Computed values

According to HSE06, PrNdPm2N4 (P2/m) (remark: 4f levels left out) has a calculated minimum direct energy gap of 0.58 eV. According to r2SCAN, Cr2MnGeS6 (#146) has a formation enthalpy of -0.78 eV/atom.